Crystal, Space group, Functional, Average volume per atom [Å3/atom]
Ba1 Ca1 Ge2 Mg1 O8 Sr1, P3m1, rigid-ion Morse (force field), 14.0